| Formula | Symmetry | System | Method | Result |
|---|---|---|---|---|
| ZnB12C2 | Imma, #74 | - | r2SCAN meta-GGA | enthalpy of formation -0.03 eV per atom |
| Ni3Be2Si2 | R-3m, #166 | (0001) facet, ISPIN = 1 | r2SCAN meta-GGA | work function φ 4.90 eV |
| MnPtGe | F-43m, #216 | - | r2SCAN meta-GGA | intermediate-to-maximum principal plasma frequency ratio 1; solar absorptance α_s (flat surface) 43 %; daylight transmittance at a film thickness of 10 nm 47 %; Q_LSP (−ε′/ε″) at 633 nm 0.00; reflectance R at λ = 633 nm 32 %; absolute reflectance anisotropy between polarizations at 633 nm 0 points |
| Ca2V2O7 | C2/m | - | r²SCAN+U | magnetic moment 0.00 Bohr magnetons per atom |